First-principles data

Ba$_{2}$Cu$_{2}$CoAmO$_{7}$ (Pmm2, #25) | r²SCAN+U | magnetic moment per atom: 0.0 μB/atom
Cs(Cl$_{2}$)(NO$_{3}$)$_{2}$ (P$\bar{1}$, #2) | DFT (r2SCAN) | magnetic moment per atom: 0.1 μB/atom
ZrMn$_{2}$BC (Cmcm, #63) | DFT (r2SCAN) | magnetic moment per atom: 0.0 μB/atom
Sc$_{6}$Pd$_{7}$Al$_{16}$ (Fm$\bar{3}$m, #225) | DFT (r2SCAN) | magnetic moment per atom: 0.1 μB/atom
Ti$_{6}$VTe$_{2}$ (P$\bar{6}$2m, #189) | DFT (r2SCAN) | magnetic moment per atom: 0.3 μB/atom
TiTaFeIr (F$\bar{4}$3m, #216) | DFT (r2SCAN) | magnetic moment per atom: 0.4 μB/atom
UIBrF (R3m, #160) | r²SCAN+rVV10 | magnetic moment per atom: 0.8 μB/atom
Rb3TlPu2Te6 (C2/m) | r²SCAN+rVV10 | magnetic moment per atom: 0.0 μB/atom
Sr$_{9}$In$_{3}$O$_{2}$ (P$\bar{3}$m1, #164) | DFT (r2SCAN) | magnetic moment per atom: 0.0 μB/atom
UZrPN$_{2}$ (P3m1, #156) | DFT (r2SCAN) | magnetic moment per atom: 0.0 μB/atom
C$_{4}$H$_{14}$N$_{2}$O$_{10}$Te$_{2}$V$_{2}$ (P$\bar{1}$, #2) | r²SCAN+U+rVV10 | magnetic moment per atom: 0.0 μB/atom
HfCo$_{4}$Sn$_{6}$ (I$\bar{4}$2m, #121) | DFT (r2SCAN) | magnetic moment per atom: 0.1 μB/atom
MnPd$_{9}$Zn$_{2}$ (P4/mmm, #123) | DFT (r2SCAN) | magnetic moment per atom: 0.0 μB/atom
ordered MnCoIrGa$_{0.5}$Al$_{0.5}$ (P$\bar{4}$m2, #115) | DFT (r2SCAN) | magnetic moment per atom: 0.0 μB/atom
La$_{3}$Ni$_{4}$Ga$_{4}$ (I$\bar{4}$3m, #217) | DFT (r2SCAN) | magnetic moment per atom: 0.1 μB/atom
CeVO$_{3}$ (P2$_{1}$/c, #14) | r²SCAN+U | magnetic moment per atom: 0.2 μB/atom